Simulation summary

With r2SCAN, we obtain for C15 LaIr₂ a density of states within about 0.2 eV of the Fermi level of 0.498 states/eV per atom, a shear modulus (Hill average) of 68.32 GPa, a Young's modulus (Hill average) of 182.8 GPa, an elastic constant C11 of 258.7 GPa, an elastic constant C12 of 152.9 GPa and an elastic constant C44 of 81.05 GPa.